{"compound": "Nd3NiGa10", "space_group": "Pmmm", "method": "r2SCAN, harmonic", "root-mean-square displacement of Ni along one axis at 298 K by r2SCAN [Å]": 0.082}